DFT results

CoMg₈ (P-62m) was studied in PET-OMat-S (machine-learned potential), where its VRH shear modulus G equals 19.30 GPa, its polycrystalline Young's modulus (Hill) equals 49.21 GPa, its c11 equals 63.73 GPa, its c12 equals 28.96 GPa, its c13 equals 21.26 GPa and its c33 equals 58.85 GPa.
Within PET-OMat-S (machine-learned potential), Mn₂FeGeN (I4/mcm) is found to have a VRH shear modulus G of 74.26 GPa, a polycrystalline Young's modulus (Hill) of 182.6 GPa, a c11 of 269.3 GPa, a c12 of 86.15 GPa, a c13 of 52.24 GPa and a c33 of 147.5 GPa.
Within PET-OMat-S (machine-learned potential), LaTlInBiSe4 (P2/m) is found to have a VRH shear modulus G of 16.71 GPa, a polycrystalline Young's modulus (Hill) of 43.03 GPa, a max. Γ phonon freq. (computed cell) of 145.7 1/cm, a mixing energy relative to LaIn₂BiSe₄ and LaTl₂BiSe₄ in the P2/m structure of 4.574 meV per atom, a ν_VRH of 0.288 and an aggregate compressional wave velocity VP of 2.945 km/s.
Within PET-OMAD-S (machine-learned potential), Sn₃Ge₂Si (Cm) is found to have a VRH shear modulus G of 25.35 GPa, a polycrystalline Young's modulus (Hill) of 65.55 GPa, a ν_VRH of 0.293, an estimated Vickers hardness (empirical correlation) of 3.828 GPa, an aggregate compressional wave velocity VP of 4.057 km/s and a transverse acoustic velocity vT in polycrystalline form of 2.195 km/s.
Within MACE-MPA-0 (machine-learned potential), Ba₂Hf₃O₈ (C2/m) is found to have a VRH shear modulus G of 39.96 GPa, a polycrystalline Young's modulus (Hill) of 106.0 GPa, a ν_VRH of 0.327, an aggregate compressional wave velocity VP of 4.654 km/s, a transverse acoustic velocity vT in polycrystalline form of 2.360 km/s and a Debye temperature ΘD from the average sound velocity of 308.1 K.
PbGe₃Si₁₄C₂ (Pm) was studied in PET-MAD-S 1.6 (machine-learned potential), where its VRH shear modulus G equals 50.65 GPa, its polycrystalline Young's modulus (Hill) equals 126.8 GPa, its max. Γ phonon freq. (computed cell) equals 754.5 1/cm, its mixing energy relative to Ge₂Si₇C and Pb₂Si₇C in the R3m structure equals 43.80 meV per atom, its ν_VRH equals 0.252 and its aggregate compressional wave velocity VP equals 6.525 km/s.
Within PBEsol, Mg3Se2Te (Cm) is found to have a VRH shear modulus G of 13.73 GPa, a polycrystalline Young's modulus (Hill) of 37.24 GPa, a ν_VRH of 0.356, an aggregate compressional wave velocity VP of 4.196 km/s, a transverse acoustic velocity vT in polycrystalline form of 1.983 km/s and a Debye temperature ΘD from the average sound velocity of 217.7 K.
Within PET-MAD-S 1.6 (machine-learned potential), Sr₂LaTe₃ (P-3m1) is found to have a VRH shear modulus G of 16.76 GPa, a polycrystalline Young's modulus (Hill) of 43.82 GPa, a c11 of 60.23 GPa, a c12 of 21.39 GPa, a c13 of 31.89 GPa and a c33 of 50.96 GPa.
Within EAM (force field), Ta₁₆AgAu (C2/m) is found to have a VRH shear modulus G of 62.28 GPa, a polycrystalline Young's modulus (Hill) of 167.0 GPa, a max. Γ phonon freq. (computed cell) of 168.6 1/cm, a mixing energy relative to Ta₈Au and Ta₈Ag in the I4/mmm structure of -1.336 meV per atom, a ν_VRH of 0.340 and an aggregate compressional wave velocity VP of 3.978 km/s.
CrMnNi₄ (Amm2) was studied in MEAM (force field), where its VRH shear modulus G equals 69.11 GPa, its polycrystalline Young's modulus (Hill) equals 183.6 GPa, its max. Γ phonon freq. (computed cell) equals 279.1 1/cm, its ν_VRH equals 0.328, its aggregate compressional wave velocity VP equals 5.696 km/s and its transverse acoustic velocity vT in polycrystalline form equals 2.881 km/s.
Sc₃PdGa₂ (P4/mmm) was studied in PET-MAD-S 1.6 (machine-learned potential), where its VRH shear modulus G equals 29.33 GPa, its polycrystalline Young's modulus (Hill) equals 78.23 GPa, its c11 equals 112.0 GPa, its c12 equals 53.64 GPa, its c13 equals 71.60 GPa and its c33 equals 88.45 GPa.
BaNb2O6 (Pbam) was studied in PBEsol, where its VRH shear modulus G equals 59.96 GPa, its polycrystalline Young's modulus (Hill) equals 155.3 GPa and its ν_VRH equals 0.295.
Within PET-OMat-S (machine-learned potential), Zr3CoNi2Al3 (P-62m) is found to have a VRH shear modulus G of 54.64 GPa, a polycrystalline Young's modulus (Hill) of 144.0 GPa, a c11 of 200.6 GPa, a c12 of 78.16 GPa, a c13 of 117.0 GPa and a c33 of 159.6 GPa.
Within MACE-MPA-0 (machine-learned potential), MgZn₂S₃ (Cmc2₁) is found to have a VRH shear modulus G of 26.80 GPa, a polycrystalline Young's modulus (Hill) of 70.67 GPa, a ν_VRH of 0.318, an aggregate compressional wave velocity VP of 5.537 km/s, a transverse acoustic velocity vT in polycrystalline form of 2.858 km/s and a Debye temperature ΘD from the average sound velocity of 344.3 K.
Ba₂Au₂SnAs (P-6m2) was studied in MACE-MPA-0 (machine-learned potential), where its VRH shear modulus G equals 22.54 GPa, its polycrystalline Young's modulus (Hill) equals 57.04 GPa, its c11 equals 83.92 GPa, its c12 equals 38.22 GPa, its c13 equals 21.40 GPa and its c33 equals 51.81 GPa.
Within vdW-DF, Na₂ScSbSe₄ (P2/m) is found to have a VRH shear modulus G of 23.64 GPa, a polycrystalline Young's modulus (Hill) of 58.69 GPa, a ν_VRH of 0.241, an aggregate compressional wave velocity VP of 4.069 km/s, a transverse acoustic velocity vT in polycrystalline form of 2.376 km/s and a Debye temperature ΘD from the average sound velocity of 264.1 K.
Within MACE-MPA-0+D3(BJ) (machine-learned potential), In3GaTeS3 (Pm) (remark: doubtful: it relaxed to a cell whose proportions differ from the given one's by over 8%) is found to have a VRH shear modulus G of 14.52 GPa, a polycrystalline Young's modulus (Hill) of 37.88 GPa and a ν_VRH of 0.305.
Hf3In (P63/mmc) was studied in SevenNet-0 (machine-learned potential), where its VRH shear modulus G equals 13.41 GPa, its polycrystalline Young's modulus (Hill) equals 38.67 GPa, its c11 equals 142.2 GPa, its c12 equals 110.1 GPa, its c13 equals 91.61 GPa and its c33 equals 130.9 GPa.
Within PET-OMAD-S (machine-learned potential), TiV₅W₆ (Immm) is found to have a VRH shear modulus G of 50.82 GPa, a polycrystalline Young's modulus (Hill) of 141.8 GPa, a ν_VRH of 0.395, an aggregate compressional wave velocity VP of 4.660 km/s, a transverse acoustic velocity vT in polycrystalline form of 1.940 km/s and a Debye temperature ΘD from the average sound velocity of 268.5 K.
Within PBEsol, PdAgO2 (P2/m) is found to have a VRH shear modulus G of 34.14 GPa, a polycrystalline Young's modulus (Hill) of 94.57 GPa, a ν_VRH of 0.385, an aggregate compressional wave velocity VP of 4.808 km/s, a transverse acoustic velocity vT in polycrystalline form of 2.080 km/s and a Debye temperature ΘD from the average sound velocity of 297.9 K.
TiCo5Al4 (P4/mmm) was studied in r2SCAN (remark: doubtful), where its VRH shear modulus G equals 105.9 GPa, its polycrystalline Young's modulus (Hill) equals 265.0 GPa, its c11 equals 262.8 GPa, its c12 equals 119.6 GPa, its c13 equals 136.3 GPa and its c33 equals 287.1 GPa.
Rh2Ag3AuZn6 (I4mm) was studied in PET-OMAD-S (machine-learned potential), where its VRH shear modulus G equals 41.24 GPa, its polycrystalline Young's modulus (Hill) equals 111.7 GPa, its max. Γ phonon freq. (computed cell) equals 239.1 1/cm, its mixing energy relative to RhAu₂Zn₃ and RhAg₂Zn₃ in the P4/mmm structure equals -6.222 meV per atom, its ν_VRH equals 0.353 and its aggregate compressional wave velocity VP equals 4.126 km/s.
Within r2SCAN+D3(BJ), AtCl₃ (Cmc2₁) (remark: doubtful: it relaxed to a cell whose proportions differ from the given one's by over 8%) is found to have a VRH shear modulus G of 3.95 GPa, a polycrystalline Young's modulus (Hill) of 10.67 GPa and a ν_VRH of 0.349.
Within r2SCAN, CsK₂OCl (P4/mbm) is found to have a VRH shear modulus G of 11.02 GPa, a polycrystalline Young's modulus (Hill) of 27.91 GPa, a c11 of 36.50 GPa, a c12 of 12.04 GPa, a c13 of 9.11 GPa and a c33 of 46.07 GPa.
NaLa₂TlSe₄ (P2/m) was studied in WC, where its VRH shear modulus G equals 21.51 GPa, its polycrystalline Young's modulus (Hill) equals 54.73 GPa, its ν_VRH equals 0.272, its aggregate compressional wave velocity VP equals 3.478 km/s, its transverse acoustic velocity vT in polycrystalline form equals 1.946 km/s and its Debye temperature ΘD from the average sound velocity equals 207.6 K.
Within PET-MAD-S 1.6 (machine-learned potential), Ra₂ScSbO₆ (Fm-3m) is found to have a VRH shear modulus G of 89.63 GPa, a polycrystalline Young's modulus (Hill) of 217.6 GPa, a c11 of 234.4 GPa, a c12 of 73.13 GPa, a c44 of 96.17 GPa and a ν_VRH of 0.214.
Y₂Rh₄AlGe₃ (P-4m2) was studied in PET-OMAD-S (machine-learned potential), where its VRH shear modulus G equals 31.28 GPa, its polycrystalline Young's modulus (Hill) equals 87.39 GPa, its c11 equals 168.3 GPa, its c12 equals 115.3 GPa, its c13 equals 134.5 GPa and its c33 equals 176.3 GPa.
Ta3Nb2VAs3P3 (C2) was studied in PBEsol, where its VRH shear modulus G equals 108.2 GPa, its polycrystalline Young's modulus (Hill) equals 273.4 GPa and its ν_VRH equals 0.263.
Within SevenNet-0 (machine-learned potential), PtAg₂Hg₂Cu₃ (Pmmm) is found to have a VRH shear modulus G of 23.58 GPa, a polycrystalline Young's modulus (Hill) of 66.43 GPa, a max. Γ phonon freq. (computed cell) of 163.1 1/cm, a ν_VRH of 0.408, an aggregate compressional wave velocity VP of 3.473 km/s and a transverse acoustic velocity vT in polycrystalline form of 1.366 km/s.
LaAu₂ZnAl (F222) was studied in MACE-MPA-0 (machine-learned potential), where its VRH shear modulus G equals 15.60 GPa, its polycrystalline Young's modulus (Hill) equals 43.93 GPa, its c11 equals 92.87 GPa, its c12 equals 63.14 GPa, its c13 equals 79.44 GPa and its c33 equals 104.0 GPa.
Within PET-MAD-S 1.6 (machine-learned potential), Mo₅Al₃ (I4/mcm) is found to have a VRH shear modulus G of 110.5 GPa, a polycrystalline Young's modulus (Hill) of 278.5 GPa, a ν_VRH of 0.261, an aggregate compressional wave velocity VP of 6.685 km/s, a transverse acoustic velocity vT in polycrystalline form of 3.803 km/s and a Debye temperature ΘD from the average sound velocity of 507.7 K.
Within MACE-MPA-0 (machine-learned potential), Mn₂Ir₂Ni₅ (C2/m) is found to have a VRH shear modulus G of 96.67 GPa, a polycrystalline Young's modulus (Hill) of 248.5 GPa, a max. Γ phonon freq. (computed cell) of 235.5 1/cm, a ν_VRH of 0.285, an aggregate compressional wave velocity VP of 5.206 km/s and a transverse acoustic velocity vT in polycrystalline form of 2.853 km/s.